Calculated properties

GaAlAs2 (space group P-4m2) in which Zn replaces 3.12% of the Al atoms (3.4×10²⁰ cm⁻³), neutral dopants arranged periodically in an ordered alloy, fixed undoped r2SCAN cell, without spin-orbit interaction; DFT (r2SCAN) (remark: the same calculation in HSE06 missed its lab check); Moss–Burstein shift from rigid-band doping of the pure host to the same hole concentration 0.169 eV; optical effective mass m*_opt (undoped host, rigid bands, same hole concentration) 0.467 m_0; bare plasma energy for the same number of holes in the rigid bands of the undoped host 1.00 eV
bare Si(001)-2×1, reaction GeH3SiH3(g) → GeH2SiH3* + H* (dissociative adsorption) at neighbouring atoms of two dimers in one row (bare Si and bare Si), cell area 2.36 nm²; transition-state theory on rev-vdW-DF2//r²SCAN+rVV10 (remark: r2SCAN+rVV10 missed its lab check on barriers); log10(kf/s⁻¹) at 800 °C starting from the adsorbed pre-reaction complex 10.6; log10(kf/s⁻¹) at 1000 °C starting from the adsorbed pre-reaction complex 10.8
amorphous InGaZnO_x (In/Ga/Zn molar ratio 2/3/1), H atom (neighbours Ga at 1.65 Å (which has 4 O), In at 2.29 Å (5 O); nearest O at 2.63 and 2.63 Å) at an O vacancy holding one H (charge 0; as H on metal; the missing O was bonded to 2 In and 2 Ga; nearest metals Ga at 2.0 Å, Ga at 2.0 Å, In at 2.5 Å, In at 2.5 Å and In at 3.5 Å); HSE06 on r²SCAN geometries (remark: a learned potential made the glass; this form is never the stable one in HSE06); spin-up minus spin-down s-electron count in the atomic PAW sphere 0.022 electrons
α-cristobalite SiO2(101) surface with a single-silanol density of 4.9 nm⁻², reaction O-WCl4* + AlEt3 → O-WEtCl3* + AlEt2Cl (ligand swap with a co-reactant; following O-H* + WCl5 → O-WCl4* + HCl; the grafted W is bonded to one O and one OH of the surface), 1.63 nm² supercell; transition-state theory on rev-vdW-DF2//r²SCAN+rVV10 (remark: not checked against measurements; a lower path may exist; the products lie above the transition state); lg(k/s⁻¹), adsorbed state → TS, at 100 °C 10.0; lg(k/s⁻¹), adsorbed state → TS, at 200 °C 10.4; lg(k/s⁻¹), adsorbed state → TS, at 300 °C 10.7; lg(k/s⁻¹), adsorbed state → TS, at 400 °C 10.9
amorphous In2O3, reaction In-O + NH3 → In-NH2 + H-O of one molecule with one In-O bond, at one 2.1 Å bond picked for a low transition state, with the attacked In bonded to 5 O, and the leaving O to 4 In at angles of 109°, 122° and 123° to the bond, with the molecule beside it, before it reacts; r²SCAN+rVV10 (remark: a learned potential made the glass; other bonds change too); In–O distance for the scissile bond (attacked to departing atom) 2.21 Å; distance from the molecule-derived N to the attacked In site 2.86 Å; distance of the transferred hydrogen atom from the molecule's nitrogen atom 1.04 Å; O(leaving)–H(transferred) distance 1.54 Å
cubic SiC (silicon carbide) in F-43m, O substituting for C at the C core of a 30° Shockley partial, Burgers vector 1/6⟨112⟩, line along ⟨110⟩, glide plane (111), core structure: glide set, with its core atoms paired along the line, one defect per 12.3 Å of line; DFT (r2SCAN) (remark: not checked against measurements); charge transition level ε(+1/0) at the dislocation core, relative to the bulk VBM 0.99 eV; Fermi level above the bulk VBM at which the defect in the bulk changes between charge states +2 and +1 1.43 eV; Fermi level above the bulk VBM at which the defect in the bulk changes between charge states +1 and 0 1.69 eV
corundum (alumina), Mg atom occupying an Al lattice site neighboring a N atom occupying an O lattice site (MgAl–NO), q = +2, point group C1; RPBE at r²SCAN's lattice; ⟨d(N–O)⟩ over 2 O neighbors of the defect N 1.503 Å; shortest Mg–O bond length at the defect 1.863 Å
m-hafnium oxide, Sn atom occupying a Hf lattice site neighboring a Ta atom occupying a Hf lattice site (SnHf–TaHf), spin magnetic moments of 1 and 0 μB in charge states 0 and -1, respectively; hybrid DFT (HSE06) (remark: one charge is never the lowest (negative U); the host also self-traps holes; such energies were too low in their lab check); classical (Franck-Condon) emission energy for radiative hole capture at charge -1 2.92 eV; Franck-Condon photoionization energy for hole release from charge 0 5.09 eV
diffusion of the N vacancy in bulk rock-salt TiN; DFT (r2SCAN) (remark: not checked against measurements); migration energy (Em) 3.78 eV
nitrided SiO2 on the polar faces of 4H-SiC, Si atom (bonded to 1 H at 1.48 Å and 3 C at 1.87 to 1.90 Å; bonded to the added H; 0.7 Å into the 4H-SiC from the interface at the Si face (0001) of 4H-SiC) at an O vacancy with added 2 H (charge 0; 1.3 Å into the amorphous SiO2 from the interface at the Si face (0001) of 4H-SiC) in a stack; r²SCAN ΔSCF on HSE06 geometries (remark: atoms' shifts narrowly missed their lab check; one small model of the interface; the frozen core made Si's shifts 12% too large in test molecules); Si 2p core-level shift (CLS) referenced to the same atom in the defect-free cell -0.60 eV
atomic sulfur on Pd(100), S at 1.6 at./nm², strongest binding site; RPBE on rescaled rev-vdW-DF2 geometries (remark: the same calculation in rev-vdW-DF2 missed its lab check on pure metals); formation energy of adsorbed S from H2S(g) with H2(g) as by-product (negative means exothermic) -1.91 eV
transfer of one chlorine atom from RhCl2* to the surface, leaving RhCl*, on I-modified RhAl(110) (Al/Rh-terminated, 4.9 preadsorbed I/nm²), supercell area of 1.01 nm²; rev-vdW-DF2 (remark: the saddle has no imaginary mode on a rigid slab); breaking Rh-Cl bond distance at the TS 2.97 Å; total net Bader charge of the adsorbed species in the TS geometry -1.53 e; ZPVE correction to the forward barrier height -0.02 eV
the reaction CH3OH* → CH2OH* + H* on Rh(111) precovered with 1.9 (Cp) per nm², 1.57 nm² cell; r²SCAN+rVV10//rev-vdW-DF2 (remark: not checked against measurements; the slab's lower magnetic state isn't used); ΔE_rxn (species adsorbed separately) -0.25 eV
amorphous InGaZnO_x (In/Ga/Zn molar ratio 2/1/2), In atom (with a share of the trapped electrons; neighbours O at 2.17, 2.20 and 2.42 Å; nearest metal Ga at 3.08 Å; 2.93 Å from the defect) at interstitial H (charge -1; as a hydroxyl; nearest metals In at 2.6 Å, In at 2.6 Å, Zn at 2.8 Å, In at 2.9 Å and Zn at 3.1 Å); DFT (r2SCAN) (remark: a learned potential made the glass; it may ionize in a larger cell; metals trap two of the electrons, and in HSE06 such forms are almost never as stable as charge +1); change in s-orbital occupation in the atomic sphere relative to the same atom in the defect-free structure 0.26
clean W(110), Si atom (bonded to 2 H, and to 3 W of the surface) of intact adsorbed Si2H6, adsorbed at an areal density of 0.88/nm²; r²SCAN on r²SCAN+rVV10 geometries (remark: partly dissociated, with a bond stretched by over 18%; at best metastable, as a reacted form is lower); ground-state Bader charge of Si 1.23 e; Bader atomic charge q(Si) in the core-hole final state, hole charge counted 0.22 e; number of electrons gained by the adsorbate on core-hole formation from Bader analysis, which overestimates the charge transfer 1.37
protonolysis reaction WH(CH3)5(g) + H2(g) → WH2(CH3)4(g) + CH4(g); transition-state theory with Eckart tunneling on PBE0-D3(BJ)//ωB97X-D3(BJ) (remark: the same calculation in ωB97M-V missed its lab check on rates); log10 k_HPL at 100 °C (k in cm³/molecule/s) -16.3; log10 k_HPL at 200 °C (k in cm³/molecule/s) -15.6; log10 k_HPL at 300 °C (k in cm³/molecule/s) -15.0; log10 k_HPL at 400 °C (k in cm³/molecule/s) -14.7
indium gallium oxide (amorphous, 1 In per 5 Ga), Ga atom (neighbours O at 1.89, 1.94, 1.97 and 2.04 Å; H at 1.58 Å; nearest metal Ga at 2.96 Å; 1.58 Å from the defect) at interstitial H (charge -1; as H on metal; nearest metals Ga at 1.6 Å, Ga at 1.9 Å, Ga at 2.6 Å, Ga at 2.9 Å and Ga at 3.0 Å); DFT (r2SCAN) (remark: not checked against measurements; a learned potential made the glass; usually not the lowest form at this charge; without the cell's charged background, about 0.2 eV higher per unit of positive charge; with the core hole its sign may differ); ΔEB(Ga 1s, initial state) with respect to the pristine-film Ga average 0.22 eV; Ga 1s BE shift (initial state only, same atom, defective minus pristine) -0.64 eV
surface reaction Al(N(CH3)2)2F(ads) → Al(N(CH3)2)F(ads) + N(CH3)2(ads) on Ni2Al3(10-11) with Al termination; rev-vdW-DF2 (remark: this method puts whole depositions too far uphill); ΔE_rxn (species adsorbed separately) 0.27 eV
zirconium-doped zinc blende ZnO, 4.17% of cation sites, with vacancy compensation on 4.17% of cation sites, zero stress, one Zn44Zr2O48 special quasirandom structure (SQS); DFT-LDA (remark: not checked against measurements); unit-cell edge length a 4.487 Å
protonolysis reaction PtF6(g) + N2H4(g) → Pt(NH2NH)F5(g) + HF(g); transition-state theory with Eckart tunneling on PBE0-D3(BJ)//ωB97X-D3(BJ) (remark: the same calculation in ωB97M-V missed its lab check on rates; in ωB97M-V at 300 °C it's limited by collisions, so only an upper bound; overstated, as the saddle lies below the reactants; strong spin-orbit coupling is left out); log10 k_HPL at 100 °C (k in cm³/molecule/s) -9.4; log10 k_HPL at 200 °C (k in cm³/molecule/s) -9.3; log10 k_HPL at 300 °C (k in cm³/molecule/s) -9.3; log10 k_HPL at 400 °C (k in cm³/molecule/s) -9.3
Ir(CH2CHCH2)(CO)3* dissociation to Ir(CO)3* + CH2CHCH2* on CH2CHCH2-precovered Ir(111) (3.1 CH2CHCH2 nm⁻²), supercell area of 1.61 nm²; r²SCAN+rVV10//rev-vdW-DF2 (remark: the same calculation in rev-vdW-DF2 missed its lab check on clean surfaces' barriers; the barrier may be far too high, as the path may not begin at the reactant's lowest pose; the clean surface was searched harder than the layer); transition-state destabilisation relative to the clean surface, both energies referenced to the gas (positive = less stable) 1.13 eV
amorphous Ga2O3, O atom (bonded to 3 Ga; 3.60 Å from the defect) at an O vacancy holding one H (charge -1; as H on metal; the missing O was bonded to 3 Ga; nearest metals Ga at 2.0 Å, Ga at 2.0 Å, Ga at 2.6 Å, Ga at 2.7 Å and Ga at 3.0 Å); DFT (r2SCAN) (remark: such values missed their lab check; a learned potential made the glass; metals trap two of the electrons); nuclear quadrupole coupling constant C_Q of ¹⁷O 4.51 MHz; EFG tensor asymmetry 0.35
hydroxylated monoclinic ZrO2 (-111) facet with 4.5 μ-OH groups per nm², Ta atom (bonded to 5 N, and to O of the surface) of intact adsorbed Ta(NMe2)5, adsorbed at an areal density of 0.75/nm²; PBEsol ΔSCF on r²SCAN+rVV10 geometries (remark: its lab check passed, but had no case like this; its calibration, in a metal, may not carry over; at best metastable, as a reacted form is lower; a bond of the surface opens; less sure for a transition metal in a compound); EB(Ta 4f7/2) (adsorbate-free surface E_vac = 0, calibrated to one experimental line) 28.06 eV
gaseous ZrH, name: zirconium monohydride; binary-encounter-Bethe (BEB) theory on G0W0 levels//ωB97X-D3(BJ) (remark: not checked against measurements; a ground state's spin is unsure); total electron-impact ionization cross section at 50 eV 8.25 Å²; total electron-impact ionization cross section at 70 eV 7.91 Å²; total electron-impact ionization cross section at 100 eV 7.16 Å²; total electron-impact ionization cross section at 200 eV 5.21 Å²; total electron-impact ionization cross section at 500 eV 2.89 Å²; total electron-impact ionization cross section at 1000 eV 1.71 Å²